wurtzite AlN in P63mc, interstitial Al, net spin 1 μB at charge +2 and 0 μB at charge +1
functional: HISS
remark: one charge is never the lowest (negative U)
mass-weighted structural difference ΔQ = (Σ m_i ΔR_i²)^½ between charge states +2 and +1: 3.87 amu^½ Å
maximum atomic displacement between charge states +2 and +1: 0.50 Å

amorphous Ga2O3, reaction Ga-O + H2 → Ga-H + H-O of one molecule with one Ga-O bond, at one 1.87 Å bond picked as typical, with the attacked Ga bonded to 4 O, and the leaving O to 3 Ga at angles of 111° and 121° to the bond
functional: r2SCAN+rVV10
remark: a learned potential made the glass; other bonds change too; reducing the cations instead may be far more favourable
ΔZPE of reaction (vs. free molecule + bare glass): 0.24 eV

wurtzite GaN in P63mc, silicon incorporated on the gallium sublattice neighboring manganese incorporated on the gallium sublattice, charge +1, spin 2, about Cs symmetry, nucleus: Ga with 4 N at 1.93 to 1.95 Å, 3.23 Å from the atom with the most spin, mean of 2 alike
functional: HSE06
remark: the isotropic part lacks core polarization
A_iso(⁶⁹Ga): 14.2 MHz
dipolar hyperfine coupling T(⁶⁹Ga) (A∥ = A_iso + 2T): 1.03 MHz

the gas-phase silylation ZrF4 + SiH2Cl2 → Zr(SiHCl2)F3 + HF
functional: CCSD(T)//ωB97X-D3(BJ)
remark: not checked against measurements; the saddle lies below the separated products; its basis overbinds saddles with such heavy atoms, so the barrier is probably too low
activation enthalpy ΔH‡ at 298 K for the singlet pathway from isolated reactants: 202.4 kJ mol⁻¹

Nb_2 on clean W-terminated WC(0001), lowest form found, unreacted with the surface
functional: r2SCAN+rVV10
remark: this method missed its lab check
energy gain per atom on clustering of isolated adatoms (positive if clustering is favorable): 0.20 eV
energy to remove one atom from the cluster as an isolated adatom: 0.40 eV
energy per atom above the bulk-metal reference: 0.77 eV
average energy per atom needed to remove all atoms of the cluster from the surface to vacuum as free atoms: 5.99 eV

the gas-phase reaction Pd(PF3)4 → Pd(PF3)3 + PF3
functional: a collision-limit estimate on ωB97M-V//PBE0-D3(BJ)
remark: not checked against measurements; at the collision or kT/h limit
log10 of the upper limit to the high-pressure-limit rate constant (s⁻¹) at 400 °C: 13.1

water attack facilitated by H3PO4(aq) on the SiN_x model cluster SiF3-NHSi(OH)3 with rupture of the Si–N bond, 3 further explicit waters, etchant at 1 mol/L, associative path
functional: LC-ωPBE-D3(BJ)/SMD//B3LYP-D4
remark: this method missed its lab check
ΔG_PC relative to isolated reactants (T = 25 °C): -43.6 kJ mol⁻¹

bare CoSi2(111), ending in a Si-Co-Si trilayer, Cl atom (bonded to Si and Co of the surface) of reacted PCl3 (split into P (on Co and Si), 2 × Cl (on Si) and Cl (on Co and Si)), coverage 0.91 per nm²
functional: r2SCAN+rVV10
remark: other products may be lower
length of the Cl-Si bond to the substrate: 2.15 Å
length of the Cl-Co bond to the substrate: 2.41 Å
height h above the top non-H atom of the adsorbate-free slab: 1.7 Å